First-principles data

Compound  Symmetry  Functional  Result
Ta2InBiO8  P-1, No. 2  DFT-r2SCAN  highest phonon frequency ω_max 875 1/cm; average phonon wavenumber 338 1/cm; ΘD from the first moment of the phonon DOS 649 K; widest phononic band gap 0 1/cm; zero-point vibrational energy (ZPVE) 62.9 meV atom⁻¹; isochoric specific heat capacity (298 K) 0.287 J/g·K
C4H14Al2N2O10P2  P2_1/c, No. 14  r²SCAN+rVV10  highest phonon frequency ω_max 3800 1/cm; average phonon wavenumber 1076 1/cm; ΘD from the first moment of the phonon DOS 2064 K; widest phononic band gap 1037 1/cm; zero-point vibrational energy (ZPVE) 200.1 meV atom⁻¹; isochoric specific heat capacity (298 K) 0.931 J/g·K
CaB2O2(OH)4  C2/c  DFT-r2SCAN  highest phonon frequency ω_max 3710 1/cm; highest LO phonon frequency at Γ 3709 1/cm; average phonon wavenumber 917 1/cm; ΘD from the first moment of the phonon DOS 1759 K; widest phononic band gap 2024 1/cm; zero-point vibrational energy (ZPVE) 170.5 meV atom⁻¹
Ca10(AsO4)6Se  P-3  DFT-r2SCAN  highest phonon frequency ω_max 911 1/cm; highest LO phonon frequency at Γ 911 1/cm; average phonon wavenumber 362 1/cm; ΘD from the first moment of the phonon DOS 694 K; widest phononic band gap 285 1/cm; zero-point vibrational energy (ZPVE) 67.2 meV atom⁻¹
TaPrNaKO5  P4/nmm, No. 129  DFT-r2SCAN  highest phonon frequency ω_max 853 1/cm; highest LO phonon frequency at Γ 853 1/cm; average phonon wavenumber 305 1/cm; ΘD from the first moment of the phonon DOS 585 K; widest phononic band gap 61 1/cm; zero-point vibrational energy (ZPVE) 56.7 meV atom⁻¹
FeMnSe2  P-4m2, No. 115  r²SCAN+rVV10  highest phonon frequency ω_max 284 1/cm; average phonon wavenumber 163 1/cm; ΘD from the first moment of the phonon DOS 313 K; widest phononic band gap 0 1/cm; zero-point vibrational energy (ZPVE) 30.4 meV atom⁻¹; isochoric specific heat capacity (298 K) 0.349 J/g·K
PbBiVO5  P-1  DFT-r2SCAN  highest phonon frequency ω_max 896 1/cm; highest LO phonon frequency at Γ 896 1/cm; average phonon wavenumber 311 1/cm; ΘD from the first moment of the phonon DOS 597 K; widest phononic band gap 185 1/cm; zero-point vibrational energy (ZPVE) 57.9 meV atom⁻¹
Co2TeO3  C2/c, No. 15  r²SCAN+U  highest phonon frequency ω_max 657 1/cm; highest LO phonon frequency at Γ 640 1/cm; average phonon wavenumber 292 1/cm; ΘD from the first moment of the phonon DOS 560 K; widest phononic band gap 43 1/cm; zero-point vibrational energy (ZPVE) 54.3 meV atom⁻¹